{"formula": "monoclinic zirconium(IV) oxide", "sg": "P21/c, #14", "case": "substitutional N impurity at the O site neighboring a substitutional Cl impurity at the O site, charge +3, spin 1/2, on the O site with 3 Zr at a mean 2.09 Å and the O site with 3 Zr at a mean 2.09 Å, about C1 symmetry, nucleus: Zr with 7 O at 2.07 to 2.29 Å, 3.02 Å from the atom with the most spin", "xc": "r²SCAN on HSE06 geometries", "CQ(⁹¹Zr) [MHz]": -39.9, "N↑ − N↓ in the atom's Voronoi cell [electrons]": 0.007}